pristine Cu(111), surface Cu atom (bonded to 9 Cu, and to O of the adsorbate; 0.1 Å above the adsorbate-free surface's top heavy atom) beside intact adsorbed SiMe3(OMe), coverage 1.14 per nm² by r2SCAN on r2SCAN+rVV10 geometries => Bader charge of Cu (ground state) 0.12 e, Bader charge of Cu (with the core hole, counting its charge) 0.61 e